Calculated properties

Formula & Space group & Case & Functional & Remark & Result \\
\hline
LuTaO4 & P-4m2 & - & DFT (r2SCAN) & - & hole mass (harmonic mean over directions) 1.497 m_e \\
SnSi3O8 & C2/m & -0.5% biaxial strain in the (100) plane & DFT (PBE) & - & hole mass (harmonic mean over directions) 1.380 m_e; energy relative to the unstrained cell 0.738 meV/atom; mean in-plane stress, positive in tension -2.433 GPa \\
GaAlS3 & Cc & +1.5% biaxial strain in the (001) plane, other dimensions held & DFT (r2SCAN) & - & hole mass (harmonic mean over directions) 1.517 m_e; energy relative to the unstrained cell 1.957 meV/atom; mean in-plane stress, positive in tension 1.060 GPa \\
SrTiO3 & P6_3/mmc & -1% uniaxial strain along [1-100] & DFT (PBEsol) & - & hole mass (harmonic mean over directions) 1.619 m_e; energy relative to the unstrained cell 0.275 meV/atom; uniaxial stress, positive in tension -1.535 GPa \\
YSc2In3N6 & P3m1 & - & DFT (PBEsol) & - & hole mass (harmonic mean over directions) 0.430 m_e \\
Sr2TiSnO6 & P4/mmm & - & DFT (PBEsol) & doubtful & hole mass (harmonic mean over directions) 1.072 m_e \\
defect chalcopyrite CdGa2Se4 & - & -1% biaxial strain in the (001) plane & DFT (r2SCAN) & - & hole mass (harmonic mean over directions) 0.350 m_e; energy relative to the unstrained cell 0.875 meV/atom; mean in-plane stress, positive in tension -0.448 GPa \\
tetragonal LaOCl & P4/nmm & - & WC & doubtful & hole mass (harmonic mean over directions) 1.031 m_e \\